Relaxed structures from a DFT study of these cases:
- Mo(CO)6 adsorbed on a full inhibitor layer of pyrrole (bound by pyrrole → C4H4N* + ½ H2; 3.9 per nm²) on bare TiN(100)
- the reaction [C4H4N]* + Mo(CO)6 → [C4H4N]Mo(CO)5* + CO at a full inhibitor layer of pyrrole (bound by pyrrole → C4H4N* + ½ H2; 3.9 per nm²) on bare TiN(100)
- the reaction Mo(CO)6 → Mo(CO)5* + CO* at a full inhibitor layer of pyrrole (bound by pyrrole → C4H4N* + ½ H2; 3.9 per nm²) on bare TiN(100)
- Mo(CO)6 adsorbed on a full inhibitor layer of pyrrole (bound by pyrrole → C4H4N* + ½ H2; 3.9 per nm²), less one molecule per cell, on bare TiN(100)
- the reaction [C4H4N]* + Mo(CO)6 → [C4H4N]Mo(CO)5* + CO at a full inhibitor layer of pyrrole (bound by pyrrole → C4H4N* + ½ H2; 3.9 per nm²), less one molecule per cell, on bare TiN(100)
- the reaction Mo(CO)6 → Mo(CO)5* + CO* at a full inhibitor layer of pyrrole (bound by pyrrole → C4H4N* + ½ H2; 3.9 per nm²), less one molecule per cell, on bare TiN(100)

They can include metastable forms and reference structures, such as a clean host or a free molecule. Learned potentials proposed many of the starting structures, and made any amorphous part.

A slab (C34H28MoN87O6Ti80), relaxed in r2SCAN+rVV10 with the first 80 atoms held:
236
Lattice="13.3585 0 0 0 13.3585 0 0 0 30" pbc="T T F"
N 0 0 6
N 6.679 0 6
Ti 4.676 0.668 6
Ti 11.355 0.668 6
N 2.672 1.336 6
N 9.351 1.336 6
Ti 0.668 2.004 6
Ti 7.347 2.004 6
N 5.343 2.672 6
N 12.023 2.672 6
Ti 3.34 3.34 6
Ti 10.019 3.34 6
N 1.336 4.008 6
N 8.015 4.008 6
Ti 6.011 4.676 6
Ti 12.691 4.676 6
N 4.008 5.343 6
N 10.687 5.343 6
Ti 2.004 6.011 6
Ti 8.683 6.011 6
N 0 6.679 6
N 6.679 6.679 6
Ti 4.676 7.347 6
Ti 11.355 7.347 6
N 2.672 8.015 6
N 9.351 8.015 6
Ti 0.668 8.683 6
Ti 7.347 8.683 6
N 5.343 9.351 6
N 12.023 9.351 6
Ti 3.34 10.019 6
Ti 10.019 10.019 6
N 1.336 10.687 6
N 8.015 10.687 6
Ti 6.011 11.355 6
Ti 12.691 11.355 6
N 4.008 12.023 6
N 10.687 12.023 6
Ti 2.004 12.691 6
Ti 8.683 12.691 6
Ti 0 0 8.112
Ti 6.679 0 8.112
N 4.676 0.668 8.112
N 11.355 0.668 8.112
Ti 2.672 1.336 8.112
Ti 9.351 1.336 8.112
N 0.668 2.004 8.112
N 7.347 2.004 8.112
Ti 5.343 2.672 8.112
Ti 12.023 2.672 8.112
N 3.34 3.34 8.112
N 10.019 3.34 8.112
Ti 1.336 4.008 8.112
Ti 8.015 4.008 8.112
N 6.011 4.676 8.112
N 12.691 4.676 8.112
Ti 4.008 5.343 8.112
Ti 10.687 5.343 8.112
N 2.004 6.011 8.112
N 8.683 6.011 8.112
Ti 0 6.679 8.112
Ti 6.679 6.679 8.112
N 4.676 7.347 8.112
N 11.355 7.347 8.112
Ti 2.672 8.015 8.112
Ti 9.351 8.015 8.112
N 0.668 8.683 8.112
N 7.347 8.683 8.112
Ti 5.343 9.351 8.112
Ti 12.023 9.351 8.112
N 3.34 10.019 8.112
N 10.019 10.019 8.112
Ti 1.336 10.687 8.112
Ti 8.015 10.687 8.112
N 6.011 11.355 8.112
N 12.691 11.355 8.112
Ti 4.008 12.023 8.112
Ti 10.687 12.023 8.112
N 2.004 12.691 8.112
N 8.683 12.691 8.112
Ti 4.688 0.697 10.241
Ti 11.362 0.672 10.217
N 9.348 1.33 10.248
Ti 0.661 2.009 10.216
Ti 7.335 1.999 10.216
Ti 3.349 3.34 10.223
Ti 10.016 3.307 10.242
N 8.018 4.004 10.247
Ti 6.003 4.639 10.231
Ti 12.683 4.683 10.229
N 4.014 5.356 10.25
Ti 1.997 6.023 10.199
Ti 8.692 6.025 10.205
Ti 11.367 7.349 10.218
Ti 4.692 7.384 10.248
Ti 0.671 8.696 10.238
Ti 7.349 8.688 10.23
N 12.026 9.356 10.245
Ti 3.323 10.023 10.24
Ti 10.01 9.992 10.226
N 8.019 10.688 10.239
Ti 6.011 11.316 10.244
Ti 12.725 11.352 10.229
N 10.691 12.013 10.238
Ti 1.979 12.681 10.23
Ti 8.677 12.708 10.224
N 13.356 0.005 10.257
N 2.669 1.335 10.253
N 5.339 2.671 10.254
N 12.023 2.674 10.257
N 1.337 4.017 10.253
N 10.683 5.334 10.255
N 0.001 6.684 10.25
N 6.679 6.67 10.25
N 2.676 8.018 10.258
N 9.355 8.007 10.251
N 5.341 9.353 10.264
N 1.34 10.688 10.263
N 4.006 12.031 10.255
N 6.673 13.347 10.252
N 2.042 6.019 12.234
N 8.673 5.963 12.248
Ti 3.999 12.027 12.249
Ti 10.686 12.019 12.213
Ti 6.685 0.005 12.269
N 11.333 0.647 12.289
Ti 2.661 1.369 12.26
N 7.324 2.007 12.282
N 0.692 2.063 12.254
Ti 12.025 2.66 12.309
N 3.321 3.358 12.325
Ti 8.012 3.985 12.25
Ti 1.333 4.051 12.292
N 12.668 4.674 12.332
Ti 4.019 5.338 12.251
Ti 10.673 5.339 12.291
Ti 6.7 6.678 12.257
N 11.376 7.342 12.292
Ti 2.669 8.007 12.283
N 0.666 8.686 12.322
N 7.363 8.665 12.315
Ti 12.028 9.338 12.289
N 3.331 10.026 12.341
N 10.033 10.007 12.332
Ti 8.029 10.657 12.285
N 2.003 12.715 12.332
N 8.693 12.665 12.307
Ti 13.355 0.002 12.403
N 4.67 0.664 12.373
Ti 9.345 1.307 12.426
N 10.014 3.326 12.383
N 6.018 4.676 12.358
Ti 13.347 6.672 12.386
N 4.684 7.344 12.386
Ti 9.375 8.004 12.379
N 6.013 11.364 12.355
N 12.685 11.366 12.367
Ti 5.332 2.666 12.485
Ti 5.349 9.364 12.481
Ti 1.316 10.707 12.511
N 13.297 0.641 14.379
N 8.989 1.171 14.443
N 0.439 6.436 14.422
N 9.388 7.44 14.413
N 5.179 2.724 14.52
N 5.427 9.495 14.534
O 8.296 10.445 14.524
N 1.306 10.795 14.546
H 11.355 1.516 14.595
H 0.229 4.308 14.576
O 11.863 9.16 14.604
H 7.935 12.672 14.616
C 0.882 5.158 14.714
H 11.343 6.578 14.694
C 12.413 1.63 14.781
C 10.275 6.458 14.82
H 7.317 7.736 14.807
H 1.936 0.183 14.947
H 5.826 4.724 14.886
C 8.168 7.08 14.919
C 1.4 7.284 14.92
H 1.259 8.357 14.895
H 3.333 10.195 14.892
H 5.783 11.579 14.888
C 8.094 0.294 15.027
H 4.413 0.776 14.965
H 9.658 3.103 14.995
H 5.055 7.449 15.011
H 12.742 11.577 15.01
C 1.097 0.857 15.059
C 4.629 1.765 15.339
C 9.034 2.267 15.262
C 5.387 3.835 15.307
C 2.445 10.621 15.319
C 5.62 10.607 15.328
C 2.096 5.197 15.387
C 5.243 8.438 15.4
C 0.337 11.268 15.398
C 2.427 6.561 15.52
C 8.875 10.339 15.519
C 9.612 5.515 15.598
C 8.259 5.9 15.648
C 11.321 9.478 15.574
C 13.01 2.409 15.77
H 2.654 4.352 15.761
C 0.963 1.936 15.929
H 3.264 6.987 16.047
H 10.077 4.704 16.136
C 7.61 0.826 16.209
H 7.47 5.417 16.203
H 12.531 3.196 16.334
C 8.211 2.093 16.36
H 1.721 2.301 16.603
C 4.502 2.252 16.624
C 4.992 3.581 16.604
C 2.187 10.97 16.626
C 5.34 8.861 16.707
C 5.58 10.26 16.658
C 0.831 11.383 16.676
C 10.762 12.126 16.838
O 11.084 13.218 16.834
H 6.904 0.357 16.876
Mo 10.14 10.176 17.067
H 8.053 2.796 17.163
H 5.049 4.267 17.437
H 2.888 10.916 17.442
H 4.124 1.704 17.474
H 5.682 10.934 17.494
H 0.304 11.775 17.532
H 5.239 8.248 17.589
C 9.461 8.327 17.691
O 9.091 7.372 18.187
C 8.745 10.976 18.374
C 11.64 9.939 18.493
O 7.956 11.429 19.059
O 12.466 9.778 19.257

A slab (C34H28MoN87O6Ti80), relaxed in r2SCAN+rVV10 with the first 80 atoms held:
236
Lattice="13.3585 0 0 0 13.3585 0 0 0 30" pbc="T T F"
N 0 0 6
N 6.679 0 6
Ti 4.676 0.668 6
Ti 11.355 0.668 6
N 2.672 1.336 6
N 9.351 1.336 6
Ti 0.668 2.004 6
Ti 7.347 2.004 6
N 5.343 2.672 6
N 12.023 2.672 6
Ti 3.34 3.34 6
Ti 10.019 3.34 6
N 1.336 4.008 6
N 8.015 4.008 6
Ti 6.011 4.676 6
Ti 12.691 4.676 6
N 4.008 5.343 6
N 10.687 5.343 6
Ti 2.004 6.011 6
Ti 8.683 6.011 6
N 0 6.679 6
N 6.679 6.679 6
Ti 4.676 7.347 6
Ti 11.355 7.347 6
N 2.672 8.015 6
N 9.351 8.015 6
Ti 0.668 8.683 6
Ti 7.347 8.683 6
N 5.343 9.351 6
N 12.023 9.351 6
Ti 3.34 10.019 6
Ti 10.019 10.019 6
N 1.336 10.687 6
N 8.015 10.687 6
Ti 6.011 11.355 6
Ti 12.691 11.355 6
N 4.008 12.023 6
N 10.687 12.023 6
Ti 2.004 12.691 6
Ti 8.683 12.691 6
Ti 0 0 8.112
Ti 6.679 0 8.112
N 4.676 0.668 8.112
N 11.355 0.668 8.112
Ti 2.672 1.336 8.112
Ti 9.351 1.336 8.112
N 0.668 2.004 8.112
N 7.347 2.004 8.112
Ti 5.343 2.672 8.112
Ti 12.023 2.672 8.112
N 3.34 3.34 8.112
N 10.019 3.34 8.112
Ti 1.336 4.008 8.112
Ti 8.015 4.008 8.112
N 6.011 4.676 8.112
N 12.691 4.676 8.112
Ti 4.008 5.343 8.112
Ti 10.687 5.343 8.112
N 2.004 6.011 8.112
N 8.683 6.011 8.112
Ti 0 6.679 8.112
Ti 6.679 6.679 8.112
N 4.676 7.347 8.112
N 11.355 7.347 8.112
Ti 2.672 8.015 8.112
Ti 9.351 8.015 8.112
N 0.668 8.683 8.112
N 7.347 8.683 8.112
Ti 5.343 9.351 8.112
Ti 12.023 9.351 8.112
N 3.34 10.019 8.112
N 10.019 10.019 8.112
Ti 1.336 10.687 8.112
Ti 8.015 10.687 8.112
N 6.011 11.355 8.112
N 12.691 11.355 8.112
Ti 4.008 12.023 8.112
Ti 10.687 12.023 8.112
N 2.004 12.691 8.112
N 8.683 12.691 8.112
Ti 4.691 0.697 10.243
Ti 11.362 0.673 10.214
N 9.347 1.332 10.248
Ti 0.658 2.006 10.225
Ti 7.333 2 10.215
Ti 3.345 3.339 10.222
Ti 10.02 3.312 10.247
N 8.019 4.006 10.248
Ti 6.004 4.64 10.229
Ti 12.682 4.679 10.23
Ti 1.995 6.016 10.199
Ti 8.693 6.029 10.209
N 6.679 6.673 10.249
Ti 11.361 7.336 10.215
Ti 4.691 7.386 10.246
Ti 0.681 8.687 10.226
Ti 7.354 8.69 10.234
N 12.026 9.354 10.241
Ti 3.326 10.025 10.236
Ti 9.998 9.993 10.221
N 8.018 10.69 10.245
Ti 6.017 11.319 10.25
Ti 12.729 11.365 10.212
N 10.689 12.014 10.236
Ti 1.981 12.681 10.23
Ti 8.674 12.708 10.225
N -0.001 0.007 10.258
N 2.669 1.334 10.255
N 5.338 2.672 10.254
N 12.022 2.673 10.26
N 1.334 4.013 10.257
N 10.682 5.333 10.258
N 4.013 5.355 10.25
N 0 6.68 10.253
N 2.679 8.016 10.253
N 9.355 8.008 10.255
N 5.343 9.355 10.264
N 1.342 10.686 10.256
N 4.009 12.032 10.255
N 6.673 13.349 10.255
Ti 8.011 3.985 12.25
N 2.042 6.017 12.232
Ti 12.033 9.346 12.229
Ti 4.002 12.026 12.248
Ti 10.686 12.018 12.21
Ti 6.687 0.012 12.281
N 11.33 0.644 12.279
Ti 2.66 1.364 12.259
N 0.691 2.047 12.286
N 7.321 2.015 12.278
Ti 12.026 2.648 12.317
N 3.318 3.358 12.318
Ti 1.334 4.049 12.307
N 6.018 4.68 12.349
N 12.661 4.671 12.317
Ti 4.017 5.34 12.252
Ti 10.669 5.342 12.301
N 8.665 5.97 12.262
Ti 6.697 6.682 12.25
N 11.383 7.354 12.303
Ti 2.672 8.008 12.274
N 0.661 8.673 12.313
N 7.365 8.668 12.327
N 3.327 10.028 12.338
N 10.047 10.008 12.346
Ti 8.038 10.659 12.3
N 12.681 11.358 12.329
N 2.004 12.706 12.348
N 8.696 12.667 12.306
N 4.67 0.667 12.38
Ti 9.346 1.311 12.416
N 10.015 3.328 12.383
Ti 13.351 6.676 12.395
N 4.684 7.345 12.38
Ti 9.385 8.011 12.401
N 6.016 11.367 12.358
Ti 13.351 13.35 12.42
Ti 5.33 2.677 12.483
Ti 5.351 9.368 12.476
Ti 1.314 10.697 12.481
N 13.194 0.518 14.414
N 8.967 1.197 14.432
N 0.444 6.347 14.424
N 9.445 7.467 14.424
N 5.15 2.811 14.514
N 5.382 9.513 14.524
N 1.135 10.668 14.497
H 11.297 1.501 14.563
H 0.149 4.222 14.56
O 8.329 10.495 14.565
H 7.858 12.727 14.59
C 0.845 5.041 14.67
H 11.35 6.489 14.651
C 12.353 1.564 14.783
C 10.28 6.429 14.811
H 5.971 4.753 14.873
C 1.433 7.143 14.941
H 7.417 7.919 14.907
H 1.331 8.221 14.943
H 12.393 10.895 14.857
H 5.713 11.599 14.893
C 7.999 0.367 14.97
H 4.215 0.942 14.973
H 9.669 3.118 14.998
C 8.242 7.232 15.029
H 4.971 7.47 14.976
H 3.212 10.454 14.963
H 1.754 13.269 15.094
C 0.953 0.633 15.181
C 8.998 2.308 15.231
C 4.506 1.917 15.337
C 5.437 3.914 15.29
C 2.067 5.021 15.334
C 5.491 10.633 15.321
C 0.01 10.735 15.292
C 5.105 8.464 15.373
C 2.215 10.573 15.35
C 2.444 6.366 15.504
H 2.59 4.144 15.688
C 9.607 5.588 15.691
C 8.688 10.403 15.663
C 12.94 2.28 15.825
C 8.298 6.087 15.817
H 3.304 6.738 16.035
C 7.459 0.942 16.107
C 0.838 1.706 16.062
H 10.04 4.761 16.232
C 8.099 2.186 16.276
H 12.483 3.09 16.374
H 7.507 5.697 16.439
C 4.403 2.431 16.614
C 5.004 3.713 16.584
C 5.294 10.298 16.643
C 0.374 10.693 16.621
H 6.692 0.519 16.735
C 5.047 8.902 16.677
C 1.786 10.593 16.659
H 1.571 2.01 16.792
O 11.664 8.179 16.824
O 11.1 12.99 16.795
C 10.881 8.983 17.01
C 10.534 12.032 17.038
H 7.916 2.909 17.055
H 5.107 4.404 17.407
H 3.97 1.933 17.468
H 4.848 8.298 17.549
Mo 9.433 10.362 17.538
H 2.414 10.529 17.532
H 13.069 10.746 17.47
H 5.292 10.98 17.478
C 8.253 8.779 18.134
C 7.988 11.61 18.287
O 7.608 7.926 18.527
O 7.203 12.272 18.786
C 10.335 10.407 19.396
O 10.86 10.447 20.408

A slab (C34H28MoN87O6Ti80), relaxed in r2SCAN+rVV10 with the first 80 atoms held:
236
Lattice="13.3585 0 0 0 13.3585 0 0 0 30" pbc="T T F"
N 0 0 6
N 6.679 0 6
Ti 4.676 0.668 6
Ti 11.355 0.668 6
N 2.672 1.336 6
N 9.351 1.336 6
Ti 0.668 2.004 6
Ti 7.347 2.004 6
N 5.343 2.672 6
N 12.023 2.672 6
Ti 3.34 3.34 6
Ti 10.019 3.34 6
N 1.336 4.008 6
N 8.015 4.008 6
Ti 6.011 4.676 6
Ti 12.691 4.676 6
N 4.008 5.343 6
N 10.687 5.343 6
Ti 2.004 6.011 6
Ti 8.683 6.011 6
N 0 6.679 6
N 6.679 6.679 6
Ti 4.676 7.347 6
Ti 11.355 7.347 6
N 2.672 8.015 6
N 9.351 8.015 6
Ti 0.668 8.683 6
Ti 7.347 8.683 6
N 5.343 9.351 6
N 12.023 9.351 6
Ti 3.34 10.019 6
Ti 10.019 10.019 6
N 1.336 10.687 6
N 8.015 10.687 6
Ti 6.011 11.355 6
Ti 12.691 11.355 6
N 4.008 12.023 6
N 10.687 12.023 6
Ti 2.004 12.691 6
Ti 8.683 12.691 6
Ti 0 0 8.112
Ti 6.679 0 8.112
N 4.676 0.668 8.112
N 11.355 0.668 8.112
Ti 2.672 1.336 8.112
Ti 9.351 1.336 8.112
N 0.668 2.004 8.112
N 7.347 2.004 8.112
Ti 5.343 2.672 8.112
Ti 12.023 2.672 8.112
N 3.34 3.34 8.112
N 10.019 3.34 8.112
Ti 1.336 4.008 8.112
Ti 8.015 4.008 8.112
N 6.011 4.676 8.112
N 12.691 4.676 8.112
Ti 4.008 5.343 8.112
Ti 10.687 5.343 8.112
N 2.004 6.011 8.112
N 8.683 6.011 8.112
Ti 0 6.679 8.112
Ti 6.679 6.679 8.112
N 4.676 7.347 8.112
N 11.355 7.347 8.112
Ti 2.672 8.015 8.112
Ti 9.351 8.015 8.112
N 0.668 8.683 8.112
N 7.347 8.683 8.112
Ti 5.343 9.351 8.112
Ti 12.023 9.351 8.112
N 3.34 10.019 8.112
N 10.019 10.019 8.112
Ti 1.336 10.687 8.112
Ti 8.015 10.687 8.112
N 6.011 11.355 8.112
N 12.691 11.355 8.112
Ti 4.008 12.023 8.112
Ti 10.687 12.023 8.112
N 2.004 12.691 8.112
N 8.683 12.691 8.112
Ti 4.677 0.689 10.233
N 2.667 1.33 10.239
Ti 0.659 1.989 10.218
Ti 7.346 1.993 10.225
N 12.018 2.675 10.236
Ti 3.346 3.337 10.219
Ti 10.005 3.319 10.216
N 1.33 4.006 10.243
N 8.011 4.006 10.244
Ti 6.001 4.636 10.231
Ti 12.685 4.707 10.214
N 4.012 5.35 10.243
N 10.683 5.345 10.246
Ti 1.993 6.011 10.194
Ti 8.691 6.025 10.195
N 6.678 6.671 10.247
Ti 4.692 7.379 10.23
Ti 11.366 7.36 10.222
N 2.672 8.015 10.243
Ti 7.354 8.694 10.232
Ti 3.346 10.019 10.225
Ti 6.01 11.315 10.248
N 10.689 12.015 10.228
Ti 1.976 12.667 10.223
N 13.35 0.003 10.262
Ti 11.34 0.642 10.251
N 9.347 1.333 10.26
N 5.342 2.664 10.253
N 0.004 6.692 10.259
N 9.358 8.021 10.261
Ti 0.665 8.701 10.252
N 5.348 9.348 10.258
N 12.026 9.365 10.264
Ti 10.027 10.031 10.275
N 1.334 10.683 10.263
N 8.023 10.692 10.255
Ti 12.688 11.381 10.271
N 4.007 12.026 10.257
Ti 8.709 12.696 10.268
N 6.678 13.344 10.253
Ti 2.668 1.358 12.234
Ti 12.005 2.679 12.225
Ti 8.007 4.005 12.25
Ti 4.004 5.325 12.243
N 2.037 5.994 12.217
N 8.663 5.975 12.22
Ti 2.676 8.007 12.25
Ti 6.683 13.355 12.248
N 11.356 0.713 12.32
N 0.662 2.032 12.303
N 7.344 1.999 12.334
N 3.317 3.346 12.317
N 10.016 3.364 12.308
Ti 1.325 4.031 12.286
N 12.654 4.679 12.3
Ti 10.666 5.352 12.297
Ti 6.694 6.674 12.251
N 4.674 7.331 12.34
N 11.386 7.35 12.293
N 7.355 8.658 12.316
Ti 12.043 9.34 12.323
N 3.359 10 12.279
Ti 8.002 10.647 12.314
Ti 4.008 12.006 12.281
N 2.002 12.709 12.272
N 4.662 0.655 12.352
N 6.009 4.673 12.363
Ti 0.015 6.666 12.398
Ti 9.38 8.004 12.392
N 0.688 8.684 12.387
N 10.02 9.99 12.352
N 6 11.349 12.391
N 12.711 11.371 12.386
Ti 10.677 12.072 12.353
N 8.649 12.703 12.359
Ti 0.019 0.032 12.495
Ti 9.338 1.37 12.491
Ti 5.327 2.659 12.468
Ti 5.325 9.34 12.509
Ti 1.338 10.706 12.471
N 9.429 7.341 14.424
H 2.835 12.78 14.438
N 0.172 0.306 14.515
N 9.438 1.588 14.509
N 5.175 2.616 14.503
N 0.586 6.233 14.454
O 8.142 10.371 14.495
N 1.769 10.915 14.458
C 10.472 12.279 14.488
H 1.053 2.255 14.587
H 11.328 6.344 14.62
N 5.279 9.23 14.551
O 11.915 9.183 14.585
H 13.203 4.227 14.675
C 0.712 4.869 14.709
C 10.249 6.24 14.665
H 4.822 7.152 14.743
H 11.568 1.762 14.796
H 1.948 7.846 14.822
H 4.603 0.592 14.915
H 5.641 4.655 14.904
C 1.763 6.78 14.881
C 8.2 6.996 14.905
H 7.38 7.702 14.888
C 2.68 11.84 14.946
H 7.367 1.49 15.07
C 0.71 1.412 15.155
C 10.584 1.824 15.243
H 5.75 11.212 15.184
C 4.778 1.576 15.319
C 5.335 3.71 15.321
C 1.949 4.587 15.286
C 9.521 5.226 15.29
C 5.077 8.057 15.265
H 12.832 11.801 15.269
C 8.389 1.594 15.403
C 8.209 5.708 15.437
C 2.623 5.816 15.391
H 0.807 9.254 15.37
C 11.277 9.491 15.51
C 1.518 10.054 15.488
C 5.577 10.191 15.485
C 8.701 10.154 15.487
C 13.185 12.788 15.513
H 2.305 3.633 15.648
H 9.91 4.282 15.646
O 10.228 12.268 15.611
H 7.399 5.203 15.939
H 3.578 5.981 15.858
C 2.97 11.562 16.268
C 0.687 1.234 16.52
C 4.7 2.005 16.628
C 10.271 1.96 16.576
C 5.057 3.376 16.63
C 5.272 8.273 16.607
C 2.236 10.412 16.615
C 8.862 1.811 16.681
C 5.601 9.648 16.748
C 0.117 13.319 16.75
Mo 10.087 10.226 16.921
H 3.615 12.142 16.909
H 1.05 1.933 17.258
H 10.976 2.128 17.375
H 5.184 7.54 17.394
H 4.416 1.404 17.479
H 5.103 4.036 17.483
H 8.259 1.878 17.573
H 2.218 9.909 17.569
C 9.748 8.443 17.665
H 5.781 10.182 17.669
H 13.332 12.838 17.704
O 9.542 7.393 18.079
C 11.705 10.514 18.183
C 8.757 11.107 18.273
O 12.606 10.618 18.874
O 8.007 11.564 18.998

A slab (C34H28MoN87O6Ti80), relaxed in r2SCAN+rVV10 with the first 80 atoms held:
236
Lattice="13.3585 0 0 0 13.3585 0 0 0 30" pbc="T T F"
N 0 0 6
N 6.679 0 6
Ti 4.676 0.668 6
Ti 11.355 0.668 6
N 2.672 1.336 6
N 9.351 1.336 6
Ti 0.668 2.004 6
Ti 7.347 2.004 6
N 5.343 2.672 6
N 12.023 2.672 6
Ti 3.34 3.34 6
Ti 10.019 3.34 6
N 1.336 4.008 6
N 8.015 4.008 6
Ti 6.011 4.676 6
Ti 12.691 4.676 6
N 4.008 5.343 6
N 10.687 5.343 6
Ti 2.004 6.011 6
Ti 8.683 6.011 6
N 0 6.679 6
N 6.679 6.679 6
Ti 4.676 7.347 6
Ti 11.355 7.347 6
N 2.672 8.015 6
N 9.351 8.015 6
Ti 0.668 8.683 6
Ti 7.347 8.683 6
N 5.343 9.351 6
N 12.023 9.351 6
Ti 3.34 10.019 6
Ti 10.019 10.019 6
N 1.336 10.687 6
N 8.015 10.687 6
Ti 6.011 11.355 6
Ti 12.691 11.355 6
N 4.008 12.023 6
N 10.687 12.023 6
Ti 2.004 12.691 6
Ti 8.683 12.691 6
Ti 0 0 8.112
Ti 6.679 0 8.112
N 4.676 0.668 8.112
N 11.355 0.668 8.112
Ti 2.672 1.336 8.112
Ti 9.351 1.336 8.112
N 0.668 2.004 8.112
N 7.347 2.004 8.112
Ti 5.343 2.672 8.112
Ti 12.023 2.672 8.112
N 3.34 3.34 8.112
N 10.019 3.34 8.112
Ti 1.336 4.008 8.112
Ti 8.015 4.008 8.112
N 6.011 4.676 8.112
N 12.691 4.676 8.112
Ti 4.008 5.343 8.112
Ti 10.687 5.343 8.112
N 2.004 6.011 8.112
N 8.683 6.011 8.112
Ti 0 6.679 8.112
Ti 6.679 6.679 8.112
N 4.676 7.347 8.112
N 11.355 7.347 8.112
Ti 2.672 8.015 8.112
Ti 9.351 8.015 8.112
N 0.668 8.683 8.112
N 7.347 8.683 8.112
Ti 5.343 9.351 8.112
Ti 12.023 9.351 8.112
N 3.34 10.019 8.112
N 10.019 10.019 8.112
Ti 1.336 10.687 8.112
Ti 8.015 10.687 8.112
N 6.011 11.355 8.112
N 12.691 11.355 8.112
Ti 4.008 12.023 8.112
Ti 10.687 12.023 8.112
N 2.004 12.691 8.112
N 8.683 12.691 8.112
Ti 11.353 0.642 10.246
Ti 4.682 0.696 10.239
Ti 0.657 2.01 10.217
Ti 7.33 1.995 10.213
Ti 3.349 3.34 10.221
Ti 10.02 3.309 10.238
N 8.016 4.002 10.243
Ti 6.001 4.64 10.225
Ti 12.682 4.689 10.223
N 4.013 5.355 10.247
Ti 1.996 6.019 10.197
Ti 8.692 6.019 10.2
N 0.002 6.687 10.249
N 6.679 6.671 10.245
Ti 11.363 7.35 10.215
Ti 4.69 7.385 10.243
Ti 0.672 8.701 10.235
Ti 7.353 8.688 10.225
Ti 3.333 10.022 10.236
N 8.021 10.688 10.245
Ti 6.012 11.322 10.248
N 10.692 12.012 10.217
Ti 1.976 12.676 10.231
Ti 8.704 12.694 10.249
N 13.355 0.005 10.266
N 2.666 1.335 10.254
N 9.347 1.329 10.254
N 5.338 2.67 10.252
N 12.02 2.671 10.254
N 1.335 4.016 10.251
N 10.683 5.335 10.254
N 2.674 8.018 10.254
N 9.356 8.013 10.251
N 5.344 9.354 10.262
N 12.026 9.358 10.255
Ti 10.024 10.023 10.255
N 1.337 10.689 10.26
Ti 12.696 11.363 10.261
N 4.006 12.031 10.256
N 6.677 13.346 10.256
Ti 8.008 3.99 12.243
Ti 4.016 5.338 12.248
N 2.043 6.018 12.226
N 8.665 5.96 12.243
Ti 6.697 6.677 12.244
Ti 6.686 0.006 12.284
N 11.342 0.692 12.291
Ti 2.662 1.372 12.259
N 7.316 2.015 12.272
N 0.689 2.064 12.262
Ti 12.02 2.658 12.302
N 3.319 3.359 12.321
Ti 1.331 4.051 12.292
N 6.017 4.679 12.346
N 12.667 4.677 12.322
Ti 10.671 5.338 12.299
N 11.379 7.34 12.281
Ti 2.671 8.004 12.277
N 0.67 8.682 12.32
N 7.363 8.655 12.308
Ti 12.034 9.33 12.306
N 3.339 10.02 12.331
N 10.026 9.981 12.34
Ti 8.019 10.645 12.295
Ti 4.001 12.027 12.252
Ti 10.69 12.036 12.337
N 2.004 12.716 12.336
N 8.665 12.674 12.299
Ti 0.007 0.012 12.42
N 4.666 0.667 12.378
Ti 9.331 1.326 12.421
N 10.008 3.33 12.386
Ti 13.352 6.671 12.381
N 4.683 7.341 12.378
Ti 9.382 8.003 12.384
N 6.01 11.36 12.364
N 12.714 11.357 12.374
Ti 5.332 2.671 12.483
Ti 5.346 9.356 12.485
Ti 1.319 10.701 12.508
N 13.292 0.65 14.404
N 8.884 1.174 14.428
N 0.453 6.41 14.417
N 9.446 7.392 14.397
N 5.181 2.79 14.516
N 5.438 9.436 14.535
O 8.214 10.352 14.49
N 1.392 10.752 14.538
C 10.705 12.26 14.471
H 7.815 12.672 14.541
H 11.347 1.537 14.613
H 0.218 4.284 14.574
H 11.394 6.502 14.646
O 11.936 9.07 14.59
C 0.887 5.125 14.693
C 12.402 1.625 14.828
C 10.326 6.391 14.783
H 3.43 10.188 14.831
H 5.931 4.762 14.858
C 1.429 7.244 14.905
H 7.4 7.743 14.86
H 1.297 8.319 14.889
H 5.77 11.512 14.946
H 1.937 0.201 14.96
C 7.941 0.303 14.95
H 4.322 0.89 14.99
C 8.247 7.08 14.967
H 5.102 7.369 14.96
H 12.84 11.503 15.036
C 1.092 0.867 15.087
H 9.584 3.067 15.068
C 4.579 1.876 15.348
C 8.941 2.231 15.29
C 5.438 3.905 15.287
C 2.113 5.148 15.346
C 2.56 10.63 15.272
C 5.289 8.348 15.373
C 5.641 10.523 15.36
C 0.447 11.235 15.406
C 2.459 6.507 15.482
C 11.359 9.414 15.536
C 8.841 10.245 15.46
C 9.675 5.494 15.624
O 10.744 12.345 15.619
H 2.665 4.294 15.71
C 8.339 5.919 15.727
C 12.994 2.393 15.828
C 0.951 1.927 15.975
H 3.309 6.919 15.999
C 7.454 0.798 16.148
H 10.143 4.686 16.164
H 7.561 5.479 16.331
C 8.09 2.036 16.365
H 12.513 3.175 16.398
C 4.469 2.39 16.624
C 5.025 3.693 16.585
C 2.343 11.028 16.574
H 1.707 2.291 16.652
C 5.423 8.73 16.688
C 5.646 10.133 16.677
C 0.984 11.416 16.659
H 6.727 0.32 16.787
Mo 10.188 10.291 16.914
H 7.934 2.711 17.192
H 5.111 4.39 17.405
H 3.075 11.016 17.365
H 4.064 1.876 17.483
H 5.772 10.78 17.533
H 0.481 11.835 17.516
H 5.362 8.086 17.552
C 9.59 8.612 17.719
C 8.882 11.364 18.119
O 9.241 7.641 18.223
C 11.67 10.366 18.382
O 8.133 11.916 18.776
O 12.414 10.321 19.242
